First-principles data

Crystal & Space group & Case & Functional & Remark & ΔE without ZPE vs. the lowest-energy r2SCAN site (H next to 2 Si and 2 Ti) [eV] \\
\hline
titanium disilicide & Fddd, orthorhombic & H_i, additional low-energy H_i geometry, neighbours Si ×2 and Ti ×2, nearest pristine-lattice Si site at 1.50 Å & r2SCAN & not checked against measurements & 0.08 \\